Cu [Fm-3m], W-H pair (W on Cu's site and interstitial H), 108-site cell, d_pair = 1.88 Å, 4 host neighbors in common, CN(H–Cu) = 5; r²SCAN; d_min(H-Cu): 1.83 Å